DFT results

According to HSE06, In$_{12}$P$_{10}$S$_3$ [No. 36] has a theoretical band gap of 1.65 eV.

According to r2SCAN, AgIn$_2$Y$_2$ [No. 12] has a theoretical band gap of 0.00 eV.

At the HSE06 level, B$_2$BaO$_6$Ti [No. 148] shows a theoretical band gap of 4.21 eV.

At the r2SCAN level, InSb$_4$ScSr$_3$ [No. 8] shows a theoretical band gap of 0.83 eV.

According to r2SCAN, AlBe$_8$Mn$_{18}$Si$_{27}$ [No. 99] has a theoretical band gap of 0.00 eV.

At the r2SCAN level, Si$_5$Sn [No. 11] shows a theoretical band gap of 0.00 eV.

According to HSE06, AgO$_4$U [No. 65] has a theoretical band gap of 1.45 eV.

When S3Sc2 (Fddd) is measured, the band gap is 2.8 eV. According to r2SCAN+rVV10, S$_3$Sc$_2$ [No. 166] (no spin) has a theoretical band gap of 1.96 eV.

At the r2SCAN+rVV10 level, Mo$_3$N$_5$SiSn [No. 162] shows a theoretical band gap of 0.00 eV.

According to HSE06, InAl3N4 [Cm] has a theoretical band gap of 3.50 eV.

At the r2SCAN+rVV10 level, Cd2AsSe4F [P-3m1] shows a theoretical band gap of 0.00 eV.

According to r2SCAN+rVV10, Bi$_4$Cr$_2$Sn [No. 11] has a theoretical band gap of 0.00 eV.

At the HSE06 level, BaCs$_2$Mn$_4$P$_4$ [No. 139] shows a theoretical band gap of 1.20 eV.

According to r2SCANh, AlGaTe$_2$ [No. 122] has a theoretical band gap of 2.07 eV.

At the HSE06 level, K3DyF6 [P3m1] (remark: 4f levels left out) shows a theoretical band gap of 6.91 eV.

At the r2SCAN+D4 level, Bi$_2$Ge$_2$Se$_5$ [No. 164] shows a theoretical band gap of 0.00 eV.